At the r2SCAN level, BaAl4Sb2O12 (No. 87) shows an E_hull of 0.0 meV/atom, a cohesive energy per atom of 5.67 eV per atom, a crystal density of 5.27 g cm⁻³ and a ΔE_f with SOC of -2.740 eV per atom.

According to r²SCAN+rVV10, AgInSeS (No. 9) has an E_hull of 5 meV/atom, a cohesive energy per atom of 3.42 eV per atom and a crystal density of 5.38 g cm⁻³.